Simulation summary

Formula & Case & Theory & Remark & Electron Schottky barrier height with polarization pointing away from the interface [eV] & Φn (P pointing toward the interface) [eV] & Hole barrier Φh at the interface with negative bound polarization charge [eV] & Hole barrier height for polarization directed toward the interface [eV] \\
\hline
wurtzite Al0.67Sc0.33N(0001) film sandwiched between two Pt(111) electrodes under short-circuit boundary conditions & 8 cation planes thick, ordered alloy (minority cations in zigzag chains), epitaxially strained fcc Pt, ideally abrupt interfaces, single polar domain, Ga replacing 100% of the film's outermost cations at the top interface, P down, away from the top interface & r2SCAN+rVV10 & the same calculation in HSE06 missed its lab check & 1.63 & 2.22 & 1.72 & 1.13 \\
shorted capacitor of polar (Pca21) Hf0.5Zr0.5O2 (001) on Ti-ended TiN(111) and under Nb-ended NbN(111) & 8 cation planes thick, ordered alloy, rock-salt TiN and rock-salt NbN strained to fit the film, abrupt single-domain model, polarization counted from cubic fluorite, polarized away from the top interface & spin-polarized r2SCAN+rVV10 on geometries relaxed without spin & the same calculation in HSE06 missed its lab check; an electrode reconstructed; the film became distorted at an interface & 0.99 & 0.39 & 3.59 & 4.19 \\
short-circuited Mo(110)/ZrO2(001)/Mo(110) capacitor with a polar Pca2_1 film & 8 cation planes thick, bcc Mo strained to fit the film, abrupt single-domain model, polarization counted from cubic fluorite, with 1/2 O added for each outermost cation at its top interface, polarized away from the top interface & r2SCAN+rVV10 & the same calculation in HSE06 missed its lab check & 1.27 & 1.46 & 3.13 & 2.94 \\
shorted thin-film capacitor of wurtzite-structured Al0.67Sc0.33N(0001) with Ti-terminated TiN(111) as top and bottom electrodes & 8 cation planes thick, ordered alloy with zigzag chains of the rarer cation, rock-salt TiN strained to fit the film, single domain, with In in place of all the outermost cations at its top interface, polarized away from the top interface & HSE06 band edges on the r2SCAN+rVV10 line-up & this method missed its lab check; the electrode is strained by up to 5.6%; an interface reacted & 2.28 & 2.00 & 1.82 & 2.10 \\